DFT results

At the M11-L level, Nb6MoRu [I4/mmm] (+1.2% shear strain between [110] and [001]) shows a density of states within about 0.2 eV of the Fermi level of 0.670 states/eV per atom.
According to SevenNet-0 (machine-learned potential), Co4SiGe [Pmn21] has a bulk modulus of 177 GPa.
At the DFT-PBEsol level, CrCsAs2S7 [C2] (remark: not the ground state) shows a formation energy of -0.40 eV/atom.
According to DFT-PBEsol, Sr3HgSb2O9 [P-3m1] has a density of states within about 0.4 eV of the Fermi level of 0.179 states/eV per atom.
According to WC, HgPbSe2 [P3m1] has a mean electron effective mass of 0.12 m_e.
At the PBEsol+D3(BJ) level, AgBGe4N4 [P-43m] shows a mean electron effective mass of 0.53 m_e.
According to rev-vdW-DF2, Li4NI [P4/nmm] (remark: without LO-TO splitting) has a highest zone-center phonon frequency of 712 cm-1.
At the DFT-PBEsol level, Nb4CrB6 [Cmmm] shows a net magnetic moment of 0.12 μB/atom.
At the PET-OMat-S (machine-learned potential) level, CuK5P2 [R-3m] shows a formation energy of -0.28 eV/atom.
At the TM level, Cu3Pt [P4/nmm] (-1.2% biaxial strain in the (001) plane) shows a density of states within about 0.2 eV of the Fermi level of 0.507 states/eV per atom.
According to MACE-MPA-0 (machine-learned potential), VWMoMn [P42/mmc] (-1% uniaxial strain along [001]) has an energy relative to the unstrained cell of 1.554 meV/atom and a uniaxial stress, positive in tension of -3.469 GPa.
At the DFT-HSE06 level, Pd3Se2 [R32] shows a density of states within about 0.2 eV of the Fermi level of 0.290 states/eV per atom, a shear modulus (Hill average) of 34.47 GPa, a Young's modulus (Hill average) of 92.19 GPa, an elastic constant C11 of 145.2 GPa, an elastic constant C12 of 91.76 GPa and an elastic constant C13 of 56.42 GPa.
At the MACE-MPA-0 (machine-learned potential) level, RuLaSrBaO6 [F-43m] (remark: not the ground state; without LO-TO splitting) shows a highest zone-center phonon frequency of 753 cm-1.
At the DFT-r2SCAN level, CsAlS2 [C2/c] shows a transverse speed of sound in a polycrystal of 1.708 km/s and an elastic Debye temperature of 180.1 K.
According to MACE-MPA-0 (machine-learned potential), terbium monotelluride (TbTe) [Fm-3m] (-2% biaxial strain in the (110) plane) has an energy relative to the unstrained cell of 7.125 meV/atom and a mean in-plane stress, positive in tension of -2.017 GPa.
At the PET-MAD-S 1.6 (machine-learned potential) level, Pb4MgS5 [R-3m] (-0.5% uniaxial strain along [11-20]) shows a volume of 24.8 Å³/atom.